{"formula": "Tl2In10Sn3Te19", "sg": "C2", "xc": "r2SCAN+rVV10", "mass density [g/cm³]": 5.84, "energy relative to the most stable decomposition products [meV per atom]": 25, "atomization energy per atom [eV/atom]": 3.01}
{"formula": "ordered BeSn0.5Ge0.5P2", "sg": "P2221", "xc": "r2SCAN meta-GGA", "mass density [g/cm³]": 3.70, "energy relative to the most stable decomposition products [meV per atom]": 18, "atomization energy per atom [eV/atom]": 3.84}
{"formula": "CrB-type YGe", "sg": "Cmcm", "xc": "r2SCAN meta-GGA", "spin polarization of the current (negative for minority spin) [%]": 0.00, "min. plasma freq. over all directions [eV]": 2.02, "max. eigenvalue of the ωp tensor [eV]": 5.71, "ρ × λ [10⁻¹⁶ Ω m²]": 18.4, "resistivity × electron MFP, best axis [10⁻¹⁶ Ω m²]": 8.3, "ρλ along the worst axis [10⁻¹⁶ Ω m²]": 69.8}
{"formula": "NdPdSb2", "sg": "P4/nmm", "case": "(102) surface plane", "xc": "r2SCAN meta-GGA", "specific surface energy [J/m2]": 0.77}